We ran rev-vdW-DF2 on the reaction Ni(iPr-amd)2* → Ni(iPr-amd)* + iPr-amd* on Al/Ni-terminated NiAl(110) precovered with 21.9 Ni per nm² (1.64 nm² cell, iPr-amd: N,N'-diisopropylacetamidinate) (remark: the barrier may be far too high, as the path may not begin at the reactant's lowest pose; the surface itself rearranges; the program warned about an electronic state) and found that its r(Ni···N) of the scissile bond in the transition structure is 2.43 Å, its magnitude of the TS imaginary frequency with the slab atoms held fixed is 38 1/cm, its net adsorbate charge at the transition state from Bader analysis is -0.46 e and its ZPE correction to the forward barrier is 0.02 eV.